DFT results

Task: estimate the PBEsol + Landauer transport result for Co solute at the (101̄3)[12̄10] STGB in hcp Ru (substituting for Ru, 2.25 solute atoms per nm²) (remark: the same calculation in r2SCAN missed its lab check on pure metals' clean boundaries; the functionals differ widely on the added resistance; what a magnetic solute adds depends strongly on the functional; the functionals differ on the solute's moment; may not be converged; its magnetic state is unsure).
Answer: spin-up specific resistance 0.666 fΩ m² and RA of the spin-down channel alone 0.666 fΩ m²

Q: What does PBEsol + Landauer transport give for Mn substituting for Si at the Σ11 (113)[11̄0] symmetric tilt grain boundary in fluorite CoSi₂ (2.13 solute atoms per nm²) (remark: the same calculation in r2SCAN missed its lab check on pure metals' clean boundaries; what a magnetic solute adds depends strongly on the functional; may not be converged)?
A: The spin-up specific resistance is 2.59 fΩ m² and the RA of the spin-down channel alone is 3.31 fΩ m².

Q: What does LDA + Landauer transport give for the CsCl-type NiAl(110) / about 10 Å of melt-quenched Ti2ON / CsCl-type NiAl(110) junction (the lowest in energy of 3 small samples, listed from the bottom up, close-packed rows parallel) (remark: the same calculation in r2SCAN missed its lab check on sharp joins of pure metals; a learned potential made the glass; its magnetic state is unsure)?
A: The spin-up specific resistance is 7.91 fΩ m² and the RA of the spin-down channel alone is 7.91 fΩ m².

Q: What does PBEsol + Landauer transport give for the Mn-on-Al substitutional defect at a CsCl-type RuAl Σ5 (310)[001] symmetric tilt CSL boundary (3.55 solute atoms per nm²) (remark: the same calculation in r2SCAN missed its lab check on pure metals' clean boundaries; what a magnetic solute adds depends strongly on the functional; may not be converged)?
A: The spin-up specific resistance is 4.44 fΩ m² and the RA of the spin-down channel alone is 4.52 fΩ m².

Task: estimate the PBEsol + Landauer transport result for the B20 CoSi(001) / 28.6 O atoms per nm² / B20 CoSi(001) junction (listed from the bottom up, close-packed rows parallel) (remark: the same calculation in r2SCAN missed its lab check on sharp joins of pure metals; an idealized interface; may not be converged; sensitive to the cell, as the crystal has few channels; tunneling, so only an order of magnitude; its magnetic state is unsure; a lower structure may exist).
Answer: spin-up specific resistance 3510 fΩ m² and RA of the spin-down channel alone 14200 fΩ m²

Q: What does r2SCAN + Landauer transport give for Mn at the Σ5 (210)[001] symmetric tilt grain boundary in fcc Rh (substituting for Rh, 3.1 solute atoms per nm²) (remark: this method missed its lab check on pure metals' clean boundaries; what a magnetic solute adds depends strongly on the functional; may not be converged)?
A: The spin-up specific resistance is 0.811 fΩ m² and the RA of the spin-down channel alone is 0.923 fΩ m².

Q: What does LDA + Landauer transport give for Ru solute at the Cu Σ5(310)[001] STGB (fcc) (substituting for Cu, 4.95 solute atoms per nm²) (remark: the same calculation in r2SCAN missed its lab check on pure metals' clean boundaries; what a magnetic solute adds depends strongly on the functional; the functionals differ on the solute's moment; may not be converged; its magnetic state is unsure)?
A: The spin-up specific resistance is 1.25 fΩ m² and the RA of the spin-down channel alone is 1.25 fΩ m².

Q: What does LDA + Landauer transport give for Ti substituting for Al at the Σ5 (310)[001] symmetric tilt grain boundary in L12 Al3Sc (1.89 solute atoms per nm²) (remark: the same calculation in r2SCAN missed its lab check on pure metals' clean boundaries; what a magnetic solute adds depends strongly on the functional; the functionals differ on the solute's moment; may not be converged; its magnetic state is unsure)?
A: The spin-up specific resistance is 3.72 fΩ m² and the RA of the spin-down channel alone is 3.72 fΩ m².

Q: What does PBEsol + Landauer transport give for the Co-on-Al substitutional defect at a CsCl-type NiAl Σ5 (310)[001] symmetric tilt CSL boundary (3.86 solute atoms per nm²) (remark: the same calculation in r2SCAN missed its lab check on pure metals' clean boundaries; the functionals differ widely on the added resistance; what a magnetic solute adds depends strongly on the functional; may not be converged)?
A: The spin-up specific resistance is 1.14 fΩ m² and the RA of the spin-down channel alone is 1.61 fΩ m².

Q: What does r2SCAN + Landauer transport give for the bcc V(110) / fcc Rh(111) junction (listed from the bottom up, strained by up to 2.5%, close-packed rows parallel) (remark: this method missed its lab check; an idealized interface; may not be converged; its magnetic state is unsure)?
A: The spin-up specific resistance is 2.70 fΩ m² and the RA of the spin-down channel alone is 2.78 fΩ m².

Q: What does PBEsol + Landauer transport give for the B20 CoSi(001) / 4 atomic planes of rock-salt TiN(001) / B20 CoSi(001) junction (listed from the bottom up, matched at 1:2:1 surface cells, strained by up to 2.4%, each crystal's close-packed rows turned from the last one's by 23° then 23°) (remark: the same calculation in r2SCAN missed its lab check on sharp joins of pure metals; an idealized interface; sensitive to the cell, as the crystal has few channels; its magnetic state is unsure)?
A: The spin-up specific resistance is 486 fΩ m² and the RA of the spin-down channel alone is 483 fΩ m².

Task: estimate the LDA + Landauer transport result for the CsCl-type NiAl(110) / about 10 Å of melt-quenched Ti3SiN4 / CsCl-type NiAl(110) junction (the lowest in energy of 3 small samples, listed from the bottom up, close-packed rows parallel) (remark: the same calculation in r2SCAN missed its lab check on sharp joins of pure metals; a learned potential made the glass; its magnetic state is unsure).
Answer: spin-up specific resistance 9.75 fΩ m² and RA of the spin-down channel alone 9.75 fΩ m²

Task: estimate the PBEsol + Landauer transport result for Mn at the (114)[11̄0] Σ9 STGB of bcc Mo (substituting for Mo, 4.75 solute atoms per nm²) (remark: the same calculation in r2SCAN missed its lab check on pure metals' clean boundaries; what a magnetic solute adds depends strongly on the functional; the functionals differ on the solute's moment; may not be converged; its magnetic state is unsure).
Answer: spin-up specific resistance 1.70 fΩ m² and RA of the spin-down channel alone 1.70 fΩ m²

Task: estimate the r2SCAN + Landauer transport result for the Os₂Al₃-type Ru₂Al₃(110)/8 F atoms per nm²/Os₂Al₃-type Ru₂Al₃(110) junction (listed from the bottom up, close-packed rows parallel) (remark: this method missed its lab check on sharp joins of pure metals; an idealized interface; a lower structure may exist).
Answer: spin-up specific resistance 10.2 fΩ m² and RA of the spin-down channel alone 10.6 fΩ m²

Task: estimate the r2SCAN + Landauer transport result for Co segregated to the Σ11 (113)[11̄0] symmetric tilt GB in face-centred cubic Ir (substituting for Ir, 1.17 solute atoms per nm²) (remark: this method missed its lab check on pure metals' clean boundaries; what a magnetic solute adds depends strongly on the functional; may not be converged).
Answer: spin-up specific resistance 0.689 fΩ m² and RA of the spin-down channel alone 0.627 fΩ m²